| crystal | symmetry | case | method | remark | E_form [eV] |
|---|---|---|---|---|---|
| rhombohedral ordered In0.8Ga0.2As0.2Sb0.8 | R3m | neutral As_In (site 1 of 4), pure-element reservoirs, 30-atom supercell | r²SCAN | - | 1.6 |
| orthorhombic In7NP6 | Imm2 | neutral V_P (site 2 of 3), pure-element reservoirs, 28-atom supercell | mBEEF | doubtful: it includes the strain energy of another functional's geometry | 2.5 |
| tetragonal ZrTaIr6 | P4/mmm | neutral V_Ta, pure-element reservoirs, 32-atom supercell | r2SCAN+SOC | doubtful: it includes the strain energy of another functional's geometry | 5.9 |
| niobium indium carbide MAX phase | P6_3/mmc | neutral V_C, pure-element reservoirs, 32-atom supercell | MACE-MPA-0 (machine-learned potential) | - | 2.5 |
| monoclinic ordered GaP0.25As0.5Sb0.25 | Pm | neutral V_Ga (next to 3 As and 1 Sb), pure-element reservoirs, 32-atom supercell | LDA | doubtful: it includes the strain energy of another functional's geometry | 2.5 |
| trigonal Cd3Hg2ZnS6 | P3m1 | neutral V_Cd (site 2 of 3), pure-element reservoirs, 48-atom supercell | r2SCAN-L | doubtful: it includes the strain energy of another functional's geometry | 3.7 |
| PdCuZn2 | P4/mmm | neutral Pd vacancy, 32-atom cell, from the pure elements | SevenNet-0 (machine-learned potential) | - | 1.5 |
| ZrTi3NbN5 | R3m | neutral Zr-on-Ti antisite (site 1 of 3), 40-atom cell, from the pure elements | PET-OMAD-S (machine-learned potential) | - | 0.1 |
| tetragonal Cs2HgF5 | P4/mmm | neutral V_F (6-fold site), pure-element reservoirs, 32-atom supercell | r²SCAN | - | 1.4 |
| Y3Ni8Ag | Cm | neutral Y vacancy (next to 1 Ag, 12 Ni and 3 Y), 36-atom cell, from the pure elements | HSE | doubtful: it includes the strain energy of another functional's geometry | 2.2 |
| rhombohedral YLuO3 | R3c | neutral V_Lu, pure-element reservoirs, 30-atom supercell | GGA-PBEsol | - | 13.4 |
| monoclinic potassium pentaselenide (K2Se5) | C2/m | neutral V_Se (5-fold site), K-rich limit, 28-atom supercell | PET-MAD-S 1.6 (machine-learned potential) | - | -0.5 |
| trigonal Hf5TiC6 | P-3m1 | neutral V_C (site 3 of 3), pure-element reservoirs, 36-atom supercell | HSE | doubtful: it includes the strain energy of another functional's geometry | 0.9 |
| tetragonal ordered SrZn2In0.5Al1.5 | P-4m2 | neutral Al_i, pure-element reservoirs, 30-atom supercell | GGA-PBEsol | - | 1.3 |
| monoclinic TiCu6Al6 | C2/m | neutral Ti_Cu (site 2 of 2), pure-element reservoirs, 26-atom supercell | r²SCAN | - | 1.3 |
| cubic ScHf6N8 | Fm-3m | neutral O_i, pure-element reservoirs, 30-atom supercell | GGA-PBEsol | - | 0.7 |